First-principles data

Task: estimate the PBE result for Cs₂InCuO₂ (No. 12).
Answer: theoretical energy gap 0.2 eV